crystal & space group & case & theory & result & measured \\
\hline
CuO (101) surface & P42/mmc, No. 131 & 10.1 Å film & PBEsol & work function 5.47 eV & CuO (tenorite, C2/c): work function = 5.3 eV \\
Cs3Mg3Br7Cl2 & C2/m, No. 12 & - & PBEsol+D3(BJ) & hole mass (harmonic mean over directions) 1.051 m_e; energy of mixing from CsMgCl3 and CsMgBr3 in the R-3m structure 6.399 meV/atom & - \\